DFT results

According to rVV10, CAtN (R3m) has a calculated smallest direct gap of 3.578 eV.